Computed values

At the DD-RSH-CAM with spin-orbit coupling level, AgScInO₃(OH) (space group P2₁/m, No. 11) shows a calculated energy band gap of 4.14 eV.